[GGA-PBEsol] ScZr2Co in Pnma, (100) surface, 9.2 Å film: E_vac − EF = 3.6 eV
[r²SCAN] Mg2Cd3Se2Te3 in Cm, (010) surface, 6.7 Å film: calculated minimum direct band gap = 2.313 eV
[MACE-MPA-0+D3(BJ) (machine-learned potential)] Bi3InSe6 in Cmc21, no. 36, Ga(In), 1 in 4: substitution energy E_sub = -0.2 eV
[HISS] Rb4IrO4(100) surface in I4/m, no. 87, 12.2 Å film (remark: not the ground state): net magnetic moment μ = 0.3 μ_B/atom
[EV93] V4AuAlC2(11-20) surface in P-6m2, no. 187, 4.3 Å film: E_vac − EF = 3.7 eV
[LDA] Ni2CuAgInSn in Amm2: calculated electronic band gap = 0.0 eV
[OFR2] Sc4RuZn in P4/mmm, (101) surface, 12.4 Å film (remark: doubtful: it includes the strain energy of another functional's geometry): surface energy γ = 1.6 J m⁻²
[r²SCAN] Pt2PdAl in P4/mbm, no. 127, Co(Pt), 1 in 16: density of states N(E) averaged over approximately EF ± 0.4 eV = 0.495 states/eV per atom, spin polarization ratio near the Fermi energy = -8.14 %, total magnetic moment per cell = 3.068 Bohr magnetons, maximum local spin moment = 2.056 Bohr magnetons